Computed values

[r2SCAN meta-GGA] TiSnS4 in I-4: reciprocal of the direction-averaged inverse hole effective mass = 0.952 m0, Hill shear modulus = 10.19 GPa, Hill Young's modulus E_H = 25.00 GPa, single-crystal elastic constant C11 = 24.37 GPa, single-crystal elastic constant C12 = 2.83 GPa
[DFT (PBE)] MgNb2O6 in P42/mnm: reciprocal of the direction-averaged inverse hole effective mass = 2.095 m0
[DFT (PBE)] Y3ScIn4Ga4N12 in P3m1: reciprocal of the direction-averaged inverse hole effective mass = 0.706 m0
[DFT (PBEsol)] W2S3Se, nanosheet, under an in-plane biaxial strain of +4%: reciprocal of the direction-averaged inverse hole effective mass = 1.508 m0, E_strained − E_unstrained = 46.91 meV per atom, mean in-plane stress (σ_xx + σ_yy)/2 (negative in compression) = 6.050 N/m
[DFT (PBEsol)] Sc2Cd3SnO8 in Cm, +2% uniaxial strain parallel to [001]: reciprocal of the direction-averaged inverse hole effective mass = 3.972 m0, E_strained − E_unstrained = 1.455 meV per atom, applied uniaxial stress (σ > 0 for tension) = 1.843 GPa
[GFN1-xTB (tight binding)] GeSi2N4 in P21/m, +2% uniaxial strain along [010], other dimensions held: reciprocal of the direction-averaged inverse hole effective mass = 2.094 m0, E_strained − E_unstrained = 4.916 meV per atom, applied uniaxial stress (σ > 0 for tension) = 6.556 GPa
[DFT-LDA] half-Heusler ThPtSn (remark: doubtful): reciprocal of the direction-averaged inverse hole effective mass = 0.327 m0
[DFT (PBE)] Cs2Pb2Cl3Br3 in P-4m2, biaxially strained by +1% in the (001) plane: reciprocal of the direction-averaged inverse hole effective mass = 0.203 m0, average in-plane stress (σ_xx + σ_yy)/2 (tensile > 0) = 0.479 GPa
[DFT (PBE)] Sn2Si3C5 in Cm (remark: doubtful): reciprocal of the direction-averaged inverse hole effective mass = 0.605 m0
[DFT (PBE)] RbKPb2I6 in P4/mmm: reciprocal of the direction-averaged inverse hole effective mass = 0.107 m0
[MS2] GaAlP2 in P3m1: reciprocal of the direction-averaged inverse hole effective mass = 0.342 m0
[PBE+rVV10L] Ge2SnN4 in P2_1/m (remark: doubtful): reciprocal of the direction-averaged inverse hole effective mass = 5.657 m0
[mBJ] LiNa7O4 in C2/m (remark: doubtful): reciprocal of the direction-averaged inverse hole effective mass = 3.402 m0
[DFT-LDA] BaSrZr2O6 in Amm2: reciprocal of the direction-averaged inverse hole effective mass = 1.267 m0
[PBEsol+D3(BJ)] MgO in Fm-3m: reciprocal of the direction-averaged inverse hole effective mass = 0.851 m0
[GLLB-SC] Al3SbAs2 in P3m1: reciprocal of the direction-averaged inverse hole effective mass = 0.263 m0